DFT results

Sr2HfO4 in P42/ncm, temperature: 300; DFT-HSE06; lattice thermal conductivity along c at 300 K by the Boltzmann equation in HSE06 1.37 W/(m K)